Calculated properties

Compound  Space group  Case  Method  Remark  Surface energy [J/m2]
Sc₂YS₃  P3̄m1, #164  (112̄0) facet, 3.7 Å film  DFT (r2SCAN)  -  1.13
Cu₆PdPt₅  P2/m, #10  (001) facet, 19.5 Å film  EAM (force field)  -  2.38
zincblende BePo  -  (110) facet, 10.3 Å film  hybrid DFT (HSE06)  -  0.34
Y6AuSe5  C2/m  (010) surface, 12.1 Å film  vdW-DF-C09  doubtful: it includes the strain energy of another functional's geometry  1.21